Computed values

Within HSE06 on r²SCAN geometries, an O atom (bonded to 2 Ga and 1 Zn; 2.80 Å from the defect) at an O vacancy holding one H (charge -1; as H on metal; the missing O was bonded to 1 Ga and 2 Zn; nearest metals Ga at 1.8 Å, Zn at 2.1 Å, In at 2.5 Å, Zn at 3.0 Å and Zn at 3.4 Å) in amorphous InGaZnO4 (remark: such values missed their lab check; a learned potential made the glass; metals trap two of the electrons, and in HSE06 such forms are almost never as stable as charge +1; includes a lasting rearrangement of the glass; the sign means little, as η is near 1) is found to have a ¹⁷O quadrupolar coupling constant C_Q of 3.62 MHz.